Computed values

Hf3Ru4Ge (Pmmm), Al substituting for Ge, 1 in 4
functional: PET-OMat-S (machine-learned potential)
substitution energy E_sub: -0.96 eV

Sc₄AsSbBi₂ (P2/m, #10), tin replacing antimony (Sn(Sb)), 1 in every 4 substituted
functional: DFT-HSE06
remark: doubtful: it includes the strain energy of another functional's geometry
substitution energy E_sub: 1.27 eV

InAsS (P21/m), P substituting for As, 1 in 8
functional: DFT-r2SCAN
substitution energy E_sub: 0.22 eV

titanium diselenide (TiSe₂), arsenic replacing selenium (As(Se)) in a sheet, 1 in every 24 substituted
functional: DFT-HSE06
remark: doubtful: it includes the strain energy of another functional's geometry
substitution energy E_sub: 1.75 eV

RhAgTe4 (P2/m), Cd substituting for Ag, 1 in 4
functional: DFT-r2SCAN
substitution energy E_sub: -0.35 eV

AgPd₂Sc₂ (P4/mbm, #127), iron replacing palladium (Fe(Pd)), 1 in every 12 substituted
functional: PET-OMat-S (machine-learned potential)
substitution energy E_sub: 1.81 eV

ZnCd₃Se₃Te (R3m, #160), arsenic replacing tellurium (As(Te)), 1 in every 4 substituted
functional: LAK
remark: doubtful: it includes the strain energy of another functional's geometry
substitution energy E_sub: 1.74 eV

FeSi2 (P4/mmm), Co substituting for Si, 1 in 16
functional: MACE-MPA-0 (machine-learned potential)
substitution energy E_sub: 0.57 eV